Calculated properties

| Compound | Symmetry | System | Functional | Remark | Result |
|---|---|---|---|---|---|
| CdGa₄P₄S(11-20) slab | #160 | - | r2SCAN+rVV10 | - | surface energy σ 0.9 J m-2 |
| AgMoO2(PO4) | P21/c | Sb on Mo's site | the study of a defect (r2SCAN, against HSE06's band edges) | - | defect formation energy at mid-gap under the most favorable growth conditions 1.75 eV |
| Hf₂Ti₂C₃(31-1) slab | #12 | - | r2SCAN meta-GGA | on (31−1), O next to Hf, H to C and Hf | ΔE‡_diss(H₂O*, r²SCAN) 0.26 eV; r2SCAN transition-state energy for H₂O dissociation -0.545 eV |
| η-carbide-type Ti₃Cu₃O(111) slab | - | - | r2SCAN meta-GGA | - | E_ads(H) from r2SCAN -1.22 eV; E_ads(S) from r2SCAN -3.31 eV; E_ads(H) − E_ads(S) (r2SCAN) 2.09 eV |
| CuGaSiSe4 | I-4 | - | HSE06 hybrid DFT | - | heat of formation -0.6 eV/atom |
| Ti₂VPd | #123 | - | r2SCAN meta-GGA | - | bulk modulus K 141 GPa |
| BaReN₃ | #15 | - | r2SCAN meta-GGA | - | density 6.44 g cm⁻³; E_compound − E_competing phases 20 meV per atom; cohesive energy 5.47 eV/atom |
| SrCo₂O₄ | #59 | - | r2SCAN meta-GGA | - | volume 11 Å^3/atom |
| MgCdTe₂ | #31 | - | HSE06 hybrid DFT | - | computed minimum vertical gap between the valence and conduction bands 2.34 eV; computed band gap with SOC 2.08 eV |
| chromium arsenide(20-23) slab | #194 | - | r2SCAN meta-GGA | - | WF 4.6 eV |
| YBi₂O₄Br | #123 | - | HSE06 hybrid DFT | - | computed minimum vertical gap between the valence and conduction bands 2.82 eV |
| Sc₅Ge₃ | #193 | nonmagnetic calculation | r2SCAN+rVV10 | - | volume 20 Å^3/atom |